Calculations on the (001) surface plane of Al5 V4 (I4/mmm) (7.1 Å film) with rev-vdW-DF2 (remark: doubtful: it includes the strain energy of another functional's geometry) yield a surface energy σ of 1.87 J m-2.